[r2SCAN+SOC] HgAsP (P3m1), n-type conduction (remark: The undoped crystal's own electrons and holes change the coefficient by 10 μV/K or more up to 10¹⁸ per cm³ at 600 K and up to 10¹⁹ at 900 K, and the second set's often at heavier doping and lower temperature too. Those values hang on the gap, and on giving electrons and holes the same relaxation time. r2SCAN usually makes a gap too narrow. HSE06 gives these bands a gap of 0.61 eV): peak thermoelectric power factor per relaxation time at 300 K for a thermopower magnitude of 100 μV/K or more = 14 ×10¹⁰ W/(m K² s), peak thermoelectric power factor per relaxation time at 600 K for a thermopower magnitude of 100 μV/K or more = 59 ×10¹⁰ W/(m K² s)
[HSE06+SOC] In2Se2S (I41md), hole-type charge carriers: maximum power factor divided by relaxation time at 300 K = 15 ×10¹⁰ W/(m K² s), maximum power factor divided by relaxation time at 600 K = 39 ×10¹⁰ W/(m K² s), maximum power factor divided by relaxation time at 900 K = 54 ×10¹⁰ W/(m K² s)
[HSE06+SOC] BeCdSi2P4 (I-4), holes: maximum power factor divided by relaxation time at 300 K = 20 ×10¹⁰ W/(m K² s), maximum power factor divided by relaxation time at 600 K = 61 ×10¹⁰ W/(m K² s), maximum power factor divided by relaxation time at 900 K = 97 ×10¹⁰ W/(m K² s)
[HSE06+SOC] Zn2Si2As3P (C2), electrons: peak thermoelectric power factor per relaxation time at 600 K for a thermopower magnitude of 100 μV/K or more = 29 ×10¹⁰ W/(m K² s)
[HSE06+SOC] Ba5SrO6 (C2/m), hole-type charge carriers: maximum power factor divided by relaxation time at 300 K = 31 ×10¹⁰ W/(m K² s), maximum power factor divided by relaxation time at 600 K = 56 ×10¹⁰ W/(m K² s), maximum power factor divided by relaxation time at 900 K = 66 ×10¹⁰ W/(m K² s)
[r2SCAN+SOC] Cs2PaF7 (C2/c), electrons (remark: The electrons are so heavy that they may hop rather than move in bands, which the calculation assumes): maximum power factor divided by relaxation time at 300 K = 0.26 ×10¹⁰ W/(m K² s), maximum power factor divided by relaxation time at 600 K = 0.39 ×10¹⁰ W/(m K² s), maximum power factor divided by relaxation time at 900 K = 0.43 ×10¹⁰ W/(m K² s)
[HSE06+SOC] Sr2CaWO6 (Fm-3m), holes: maximum power factor divided by relaxation time at 300 K = 32 ×10¹⁰ W/(m K² s), maximum power factor divided by relaxation time at 600 K = 59 ×10¹⁰ W/(m K² s), maximum power factor divided by relaxation time at 900 K = 70 ×10¹⁰ W/(m K² s)
[r2SCAN+SOC] Cu2ZnSnSe2S2 (Fmm2), electrons (remark: The undoped crystal's own electrons and holes change the coefficient by 10 μV/K or more up to 10¹⁹ per cm³ at 600 K and up to 10¹⁹ at 900 K, and the second set's often at heavier doping and lower temperature too. Those values hang on the gap, and on giving electrons and holes the same relaxation time. r2SCAN usually makes a gap too narrow. HSE06 gives these bands a gap of 0.82 eV): maximum power factor divided by relaxation time at 300 K = 3.9 ×10¹⁰ W/(m K² s), maximum power factor divided by relaxation time at 600 K = 13 ×10¹⁰ W/(m K² s), maximum power factor divided by relaxation time at 900 K = 24 ×10¹⁰ W/(m K² s)
[HSE06+SOC] Ag2Al2Se3S (C2), hole-type charge carriers: maximum power factor divided by relaxation time at 300 K = 21 ×10¹⁰ W/(m K² s), maximum power factor divided by relaxation time at 600 K = 35 ×10¹⁰ W/(m K² s), maximum power factor divided by relaxation time at 900 K = 40 ×10¹⁰ W/(m K² s)
[HSE06+SOC] Ca5Si2N6 (C2/c), electrons: peak thermoelectric power factor per relaxation time at 300 K for a thermopower magnitude of 100 μV/K or more = 2.7 ×10¹⁰ W/(m K² s), peak thermoelectric power factor per relaxation time at 600 K for a thermopower magnitude of 100 μV/K or more = 10 ×10¹⁰ W/(m K² s)
[r2SCAN+SOC] orthorhombic BiTaO4, hole-type charge carriers: maximum power factor divided by relaxation time at 300 K = 12 ×10¹⁰ W/(m K² s), maximum power factor divided by relaxation time at 600 K = 25 ×10¹⁰ W/(m K² s), maximum power factor divided by relaxation time at 900 K = 33 ×10¹⁰ W/(m K² s)
[r2SCAN+SOC] Na5Y4Si4O16F (I-4), n-type conduction: maximum power factor divided by relaxation time at 300 K = 3.0 ×10¹⁰ W/(m K² s), maximum power factor divided by relaxation time at 600 K = 8.1 ×10¹⁰ W/(m K² s), maximum power factor divided by relaxation time at 900 K = 14 ×10¹⁰ W/(m K² s)